Calculated properties

We ran r2SCAN+rVV10 with HSE06 band edges on Te replacing Sb in LaSbS<sub>2</sub>Br<sub>2</sub> (P2<sub>1</sub>/c, #14) (at (0.23, 0.05, 0.96), Wyckoff 4e, for the growth condition that minimizes the defect's E<sub>f</sub>) and found that its midgap formation energy is 1.05 eV. We ran HSE06 on a vacancy on the As sublattice in Mg<sub>2</sub>Sn<sub>2</sub>As<sub>3</sub>P (C2, #5) (2a site at (0, 0.26, 0)) and found that its E(+/0) - E<sub>VBM</sub> is 0.61 eV, its E<sub>CBM</sub> - E(+/0) is 0.87 eV, its E(0/-) - E<sub>VBM</sub> is 0.83 eV and its E<sub>CBM</sub> - E(0/-) is 0.66 eV. We ran r2SCAN on Pd at infinite dilution in YNiGa<sub>2</sub> (Cmcm, #63) (remark: it replaces Ni) and found that its solution enthalpy at the solid solubility limit is 0.17 eV and its volume difference relative to the pure host is 5.9 Å³ per solute atom. We ran HSE06 on Lu<sub>2</sub>TiO<sub>5</sub>(001) (Pnma, #62) (terminated by LuO over O, from the bulk band edges) and found that its CBM depth below vacuum is 1.4 eV. We ran r2SCAN on the interchange of one Ca atom and one Cu atom in dicalcium cuprate (Immm, #71) (charge: 0) and found that its formation energy of a close antisite pair is 3.73 eV. We ran HSE06 on KNd<sub>2</sub>CuS<sub>4</sub>(001) (Cmcm, #63) (terminated by half a layer of KCuS over S, from the bulk band edges) (remark: 4f levels left out) and found that its valence band maximum below the vacuum level is 5.5 eV. We ran r2SCAN with HSE06 band edges on calcium hafnium sulfide (Pnma, #62) and found that its p-type pinning level above the valence band edge is 0.63 eV and its n-type doping limit below the CBM is -0.25 eV. When interstitial Al (Al<sub>i</sub>) diffusion in purple plague (gold dialuminide) (path: the easiest) is calculated with r2SCAN on a learned potential's paths, the migration barrier is 1.26 eV. We ran HSE06 on Ag on Cd's site next to As on Te's site in zinc-blende CdTe (F-43m) (remark: a lower state of Ag_Cd–As_Te(+1) may be missing) and found that its metastable E(2+/+) - E<sub>VBM</sub> is 0.30 eV and its metastable E<sub>CBM</sub> - E(2+/+) is 1.22 eV. We ran r2SCAN+U on the (010) face of Sr<sub>2</sub>Mn(PO<sub>4</sub>)(P<sub>2</sub>O<sub>7</sub>) (P2<sub>1</sub>/c, #14) (terminated by Sr (out of SrMnPO<sub>3</sub>) over O, O (out of PO<sub>3</sub>), O, PO<sub>2</sub> (out of PO<sub>3</sub>), MnPO (out of SrMnPO) and 2 O, from the bulk band edges) and found that its valence band maximum below the vacuum level is 6.5 eV. We ran r2SCAN on Hf<sub>4</sub>CuSi<sub>4</sub>(010) (C2/m, #12) (terminated by Hf<sub>4</sub>CuSi<sub>4</sub> over Hf<sub>4</sub>CuSi<sub>4</sub>) and found that its surface energy γ is 2.5 J/m². We ran r2SCAN with HSE06 band edges on Ni replacing Dy in DyPS4 (I4_1/acd) (site 8a at 0 0.25 0.38, in the growth that favours it most) and found that its midgap formation energy is 1.18 eV.